First-principles data

crystal	case	functional	remark	Bader charge of Hf (ground state) [e]	Bader charge of Hf (with the core hole, counting its charge) [e]
HfO2 (amorphous, 6.7 surface OH per nm²)	surface Hf atom (bonded to 6 O, and to N of the adsorbate; 1.4 Å below the adsorbate-free surface's top heavy atom) beside intact adsorbed Sn(NMe2)4, coverage 0.84 × 10¹⁴ cm⁻²	r²SCAN on r²SCAN+rVV10 geometries	one small patch, and a learned potential made the glass; at best metastable, as a reacted form is lower; a bond of the surface opens	2.65	2.77